{"formula": "Al2O3(0001) (α phase, clean surface)", "case": "ordered monolayer of the thiol C6H5F9S (R-SH → RS* + H*, R = 1H,1H,2H,2H-perfluorohexyl, H* on a surface anion), surface density 2.04 molecules per nm², 2 in each cell", "xc": "optB88-vdW on rev-vdW-DF2 geometries", "remark": "not checked against measurements", "per-molecule reaction energy ΔE_r (from the uncoated surface and gaseous reactant, ΔE_r < 0 favorable) [eV]": -2.64}